Calculated properties

compound	case	theory	remark	energy relative to the bulk monoclinic (P21/c) phase and free H2O at 0 K [meV per cation]	energy of the crystal that it was cut from relative to the bulk monoclinic (P21/c) phase [meV per cation]
freestanding (110)-oriented ZrO2 thin film 8 cation layers thick, cut from the ferroelectric orthorhombic Pca2_1 phase	polarization along c, H2O adsorbed on both sides, 2 per side per 37 Å² surface cell	r2SCAN+rVV10	not checked against measurements	92.1	34.8